DFT results

## Sc2PdZn6 (space group C2/m, No. 12)
r²SCAN results
DOS within ~0.2 eV of EF: 0.450 states/eV per atom

## AuCu4 (110) surface (space group I4/mmm, No. 139), 5.8-Å-thick slab
r²SCAN results
DOS within ~0.2 eV of EF: 0.322 states/eV per atom

## Ba2AuCu (space group Amm2, No. 38)
HISS results
DOS within ~0.2 eV of EF: 0.613 states/eV per atom
average Fermi velocity: 4.923 10⁵ m/s

## WCo (11-20) surface (space group R-3m, No. 166), 4.0-Å-thick slab
HSE06 results
DOS within ~0.2 eV of EF: 0.501 states/eV per atom
DOS spin polarization near EF: -4.36 %
largest single-site spin moment (m_max): 2.014 Bohr magnetons

## IrRh2Pt (space group R-3m, No. 166)
vdW-DF-cx results
DOS within ~0.2 eV of EF: 1.314 states/eV per atom
average Fermi velocity: 4.550 10⁵ m/s

## GdFe2B2 (101) surface (space group I4/mmm, No. 139), 6.7-Å-thick slab
rev-vdW-DF2+U+SOC results
DOS within ~0.2 eV of EF: 0.504 states/eV per atom
largest single-site spin moment (m_max): 6.836 Bohr magnetons
maximum absolute site-resolved orbital moment m_orb: 0.038 Bohr magnetons

## Pt3Te8 (0001) surface (space group R-3, No. 148), 10.8-Å-thick slab
r2SCAN+SOC results
DOS within ~0.2 eV of EF: 0.410 states/eV per atom

## CaLaSi2 (001) surface (space group Cmcm, No. 63), 9.8-Å-thick slab
BLYP results
DOS within ~0.2 eV of EF: 0.553 states/eV per atom

## BaNi2Ga2 (100) surface (space group I4/mmm, No. 139), 6.2-Å-thick slab
HSEsol results
DOS within ~0.2 eV of EF: 0.551 states/eV per atom

## Hf3C2 (11-20) surface (space group R-3m, No. 166), 8.2-Å-thick slab
HISS results
DOS within ~0.2 eV of EF: 0.398 states/eV per atom

## MgScCu2, (10-10) slab, thickness: approx. 11 Å, indexing: ordered cell, substitution: Au for outermost Cu
HISS+SOC results
DOS within ~0.2 eV of EF: 0.490 states/eV per atom

## Pd7Cu5 (100) surface (space group C2/m, No. 12), 10.8-Å-thick slab
r2SCAN+SOC results
DOS within ~0.2 eV of EF: 1.206 states/eV per atom